ε-Ag3Sn (Pmmn) by r2SCAN => resistivity times mean free path along worst axis 14.6 ×10⁻¹⁶ Ω m²
NbVNi6 (Pmm2) by r2SCAN => resistivity times mean free path along worst axis 20.4 ×10⁻¹⁶ Ω m²
tetragonal Fe₂NiRh₉ (P4/mmm) by r2SCAN => resistivity times mean free path along worst axis 17.1 ×10⁻¹⁶ Ω m²
rhombohedral LaYAsTe (R3m) by r2SCAN+rVV10 => resistivity times mean free path along worst axis 29.1 ×10⁻¹⁶ Ω m²
monoclinic CaY₂Ni₄Ga₂ (C2/m) by r2SCAN => resistivity times mean free path along worst axis 27.5 ×10⁻¹⁶ Ω m²
hexagonal Mg₃Rh₃Zn₂B (P6̄2m) by r2SCAN => resistivity times mean free path along worst axis 21.6 ×10⁻¹⁶ Ω m²
Sr3Rh2Ge7 (Cmmm) by r2SCAN => resistivity times mean free path along worst axis 60.0 ×10⁻¹⁶ Ω m²
rhombohedral Mg₂Pt₃Sn₂ (R3m) by r2SCAN => resistivity times mean free path along worst axis 16.1 ×10⁻¹⁶ Ω m²
CaLaMg2Sn2 (P-3m1) by r2SCAN => resistivity times mean free path along worst axis 102 ×10⁻¹⁶ Ω m²
orthorhombic Sr₆MgAl₂ (Immm) by r2SCAN => resistivity times mean free path along worst axis 77.8 ×10⁻¹⁶ Ω m², spin polarisation of current -40 %
orthorhombic CsBeMnSe₃ (Cmcm) by r2SCAN+rVV10 => resistivity times mean free path along worst axis 384 ×10⁻¹⁶ Ω m², spin polarisation of current 100 %
monoclinic Y₄Fe₄Al (C2/m) by r2SCAN => resistivity times mean free path along worst axis 71.9 ×10⁻¹⁶ Ω m²
orthorhombic BaSi (Pnma) by r2SCAN => resistivity times mean free path along worst axis 138 ×10⁻¹⁶ Ω m²
monoclinic La₃Ir₄Zn₇ (C2/m) by r2SCAN => resistivity times mean free path along worst axis 37.0 ×10⁻¹⁶ Ω m²
SmRh2Ge2 (I4/mmm) by r2SCAN => resistivity times mean free path along worst axis 20.6 ×10⁻¹⁶ Ω m²
triclinic V₂Ni₈Pd (P1̄) by r2SCAN => resistivity times mean free path along worst axis 21.1 ×10⁻¹⁶ Ω m²
orthorhombic MnRh₃ (Cmmm) by r2SCAN => resistivity times mean free path along worst axis 8.87 ×10⁻¹⁶ Ω m²
tetragonal Ca₂TiIr₃Ge₄ (P4̄m2) by r2SCAN => resistivity times mean free path along worst axis 44.5 ×10⁻¹⁶ Ω m²
La4AlSnO (Cmcm) by r2SCAN => resistivity times mean free path along worst axis 36.5 ×10⁻¹⁶ Ω m², spin polarisation of current 6 %
IrZnGe2 (Cmcm) by r2SCAN => resistivity times mean free path along worst axis 27.2 ×10⁻¹⁶ Ω m²
rhombohedral Sc₃Ni₇Zn₂ (R3̄m) by r2SCAN => resistivity times mean free path along worst axis 23.1 ×10⁻¹⁶ Ω m²
monoclinic IrCuZn (C2/m) by r2SCAN => resistivity times mean free path along worst axis 20.2 ×10⁻¹⁶ Ω m²
Zr5SbP2 (I4/mcm) by r2SCAN => resistivity times mean free path along worst axis 35.6 ×10⁻¹⁶ Ω m²
orthorhombic SrPtGe₂ (Cmcm) by r2SCAN => resistivity times mean free path along worst axis 44.0 ×10⁻¹⁶ Ω m²
Fe8N (I4/mmm) by r2SCAN => resistivity times mean free path along worst axis 22.2 ×10⁻¹⁶ Ω m², spin polarisation of current -20 %
hexagonal MgZr₅Al₃ (P6₃/mcm) by r2SCAN => resistivity times mean free path along worst axis 32.3 ×10⁻¹⁶ Ω m²
hexagonal BaRh₆Ge₄ (P6̄m2) by r2SCAN => resistivity times mean free path along worst axis 25.3 ×10⁻¹⁶ Ω m²
ZrTa5C6 (C2/m) by r2SCAN => resistivity times mean free path along worst axis 9.88 ×10⁻¹⁶ Ω m²
tetragonal Cu₂GeF₆ (P4₂/mnm) by r2SCAN => resistivity times mean free path along worst axis 493 ×10⁻¹⁶ Ω m²
tetragonal Y₂MnIr₄Si₃ (P4̄m2) by r2SCAN => resistivity times mean free path along worst axis 40.0 ×10⁻¹⁶ Ω m²
monoclinic Tl₂Te₂Se₃ (C2/m) by r2SCAN+rVV10 => resistivity times mean free path along worst axis 278 ×10⁻¹⁶ Ω m²
hexagonal Zr₆Ru₅Al₇ (P6₃/mcm) by r2SCAN => resistivity times mean free path along worst axis 38.0 ×10⁻¹⁶ Ω m²